Calculated properties

compound	symmetry	system	functional	result
CoFeSi2	P2_1, no. 4	double counting: fixed, bands: pbesol, kelvin: 600, wavelength: 5000	PBEsol+DMFT at 600 K with a fixed double counting	PM-phase bandgap Eg in the DMFT calculation of optical spectra 0.0 eV; DMFT-calculated reflectivity R at λ = 5000 nm 74 %; absorption coefficient at a wavelength of 5000 nm from dynamical mean-field theory 16.3 per μm; DMFT optical conductivity integrated up to 0.5 eV, normalized to the band-structure value 88 %; DMFT solar absorptance of a flat metal surface 54 %; visible light transmittance of a 10 nm metal film (DMFT) 29 %
ordered Mg0.125Cd0.875Te2	P-1, no. 2	temperature: 900, bands: hse06, carriers: electrons, doping: 19	strained cells' stresses (r2SCAN+rVV10)	AMSET input longitudinal modulus 71 GPa
Fe3Ni	R-3m	(10-10) surface	r2SCAN	surface formation energy 2.6 J/m^2
Zr2CuZn	Fm-3m	-	r2SCAN	formation enthalpy -0.2 eV per atom